Simulation summary

Task: estimate the optB88-vdW result for Y3C (space group R-3m, rhombohedral) (at 0.5 GPa).
Answer: average DOS within approximately ±0.2 eV of the Fermi level 1.099 states/eV per atom and Fermi-surface average of vF 1.897 10⁵ m/s

Task: estimate the HSE06 result for YGa (space group Cmcm) (+2% uniaxial strain along [100], other dimensions held).
Answer: average DOS within approximately ±0.2 eV of the Fermi level 0.617 states/eV per atom, Fermi-surface average of vF 3.316 10⁵ m/s, strain energy 3.477 meV per atom and uniaxial stress σ (positive in tension) 2.278 GPa

Q: What does r²SCAN+rVV10 give for Hf2VS2Se4 (space group P-3m1, trigonal) (+0.8% uniaxial strain along [0001])?
A: The average DOS within approximately ±0.2 eV of the Fermi level is 0.235 states/eV per atom, the spin polarisation of the electronic states near the Fermi level is 77.58 %, the highest spin moment of any atom is 1.418 μ_B, the strain energy is 0.126 meV per atom and the uniaxial stress σ (positive in tension) is 0.253 GPa.

Q: What does PBEsol give for Co3Cu3Al2 (space group Amm2)?
A: The average DOS within approximately ±0.2 eV of the Fermi level is 0.919 states/eV per atom, the spin polarisation of the electronic states near the Fermi level is -49.73 % and the highest spin moment of any atom is 0.870 μ_B.

Q: What does r2SCAN give for MnAl (space group Pm-3m, cubic) (+1.5% uniaxial strain along [111], other dimensions held)?
A: The average DOS within approximately ±0.2 eV of the Fermi level is 0.507 states/eV per atom, the Fermi-surface average of vF is 5.671 10⁵ m/s, the spin polarisation of the electronic states near the Fermi level is -37.35 % and the highest spin moment of any atom is 3.212 μ_B.
Measurements on unstrained MnAl (τ, P4/mmm) find an ordered moment of 1.94 μB (for Mn).

Task: estimate the SCAN result for InGa3BAs5 (space group R3m, rhombohedral).
Answer: average DOS within approximately ±0.2 eV of the Fermi level 0.027 states/eV per atom

Task: estimate the r2SCAN result for Ir2SnB2 (space group I4/mmm, tetragonal).
Answer: average DOS within approximately ±0.2 eV of the Fermi level 0.288 states/eV per atom

Q: What does optB88-vdW give for WGe2 (space group I4/mmm, tetragonal) (+2.4% biaxial strain in the (110) plane, other dimensions held)?
A: The average DOS within approximately ±0.2 eV of the Fermi level is 0.371 states/eV per atom, the Fermi-surface average of vF is 4.447 10⁵ m/s, the strain energy is 20.66 meV per atom and the mean in-plane stress σ∥ (positive = tensile) is 7.885 GPa.

Q: What does PBEsol give for D022 TaPd3 (space group I4/mmm, tetragonal) (+0.5% biaxial strain in the (110) plane)?
A: The average DOS within approximately ±0.2 eV of the Fermi level is 0.359 states/eV per atom, the Fermi-surface average of vF is 5.267 10⁵ m/s, the strain energy is 0.934 meV per atom and the mean in-plane stress σ∥ (positive = tensile) is 2.192 GPa.

Q: What does LDA (VWN) give for Sc2TiCu (space group P4/mmm, tetragonal)?
A: The average DOS within approximately ±0.2 eV of the Fermi level is 1.178 states/eV per atom and the Fermi-surface average of vF is 2.397 10⁵ m/s.

Q: What does SOGGA11 give for Np (space group P4/nmm)?
A: The average DOS within approximately ±0.2 eV of the Fermi level is 1.861 states/eV per atom.

Q: What does PBEsol+SOC give for Ti3MoSi4 (space group Pmmm, orthorhombic) (+3% biaxial strain in the (001) plane)?
A: The average DOS within approximately ±0.2 eV of the Fermi level is 0.645 states/eV per atom.

Q: What does BLYP give for BaIr (space group Cmcm, orthorhombic)?
A: The average DOS within approximately ±0.2 eV of the Fermi level is 0.533 states/eV per atom.

Task: estimate the r2SCAN result for RuNiGeSi (space group P21) (remark: doubtful: the average over energy may be far from the value at the Fermi level itself, and can even change the other way).
Answer: average DOS within approximately ±0.2 eV of the Fermi level 0.198 states/eV per atom

Task: estimate the r2SCAN result for Ba2IrS6 (space group Fm-3m, cubic).
Answer: average DOS within approximately ±0.2 eV of the Fermi level 1.183 states/eV per atom

Q: What does rMS-RPBEl give for Au3Mg4 (space group I4/mmm, tetragonal) (+3.6% biaxial strain in the (110) plane)?
A: The average DOS within approximately ±0.2 eV of the Fermi level is 0.314 states/eV per atom.